| crystal | symmetry | theory | remark | result |
|---|---|---|---|---|
| CeMoO3 | Pnma | r2SCAN+U | the magnetic order is undecided | largest atomic moment 1.67 μB; magnetisation 0.18 T; lead of parallel spins over the best other order -63 meV per magnetic atom |
| OsMnCaGe2 | I-4m2 | r2SCAN | - | largest atomic moment 3.29 μB; magnetisation 0.39 T; size of the spin polarisation at Fermi level 19 %; lead of parallel spins over the best other order 29 meV per magnetic atom |
| MnCoCs2S4 | C2/c | r2SCAN | - | largest atomic moment 3.14 μB; magnetisation 0.00 T; lead of parallel spins over the best other order -278 meV per magnetic atom |
| TiCoK2O4 | C2/m | r2SCAN+U | - | largest atomic moment 2.59 μB; magnetisation 0.00 T; lead of parallel spins over the best other order -1.5 meV per magnetic atom |
| gadolinium oxyhydride | F-43m | PBE | - | largest atomic moment 6.79 μB; magnetisation 0.00 T; lead of parallel spins over the best other order -10 meV per magnetic atom |
| vanadium monosulfide | Cmcm | r2SCAN | - | largest atomic moment 2.23 μB; magnetisation 0.00 T; lead of parallel spins over the best other order -344.1 meV per magnetic atom |
| VLiN2 | R3m | r2SCAN | - | largest atomic moment 0.21 μB; magnetisation 0.06 T; size of the spin polarisation at Fermi level 73 %; lead of parallel spins over the best other order 0.0 meV per magnetic atom |
| Zr3Ti2GaAl3 | P63/mcm | r2SCAN | the magnetic order is undecided | largest atomic moment 0.72 μB; magnetisation 0.15 T; size of the spin polarisation at Fermi level 18 %; lead of parallel spins over the best other order -2 meV per magnetic atom |